r²SCAN run on chlorine substituting for cobalt at the coincidence interface between Si-terminated CoSi₂(111) and Ta-terminated WC-type TaN(0001), solute replacing Co, d = 0.5 Å from the interface plane, solute density 1/0.86 nm⁻², coincidence cell 7:12, twist 10.9°, ε(TaN) = -2.2%, -2.2% (remark: not checked against measurements; an idealized interface, with no sites tried inside the TaN) finished: segregation energy from a substitutional site in bulk CoSi2 (negative if bound) = 0.64 eV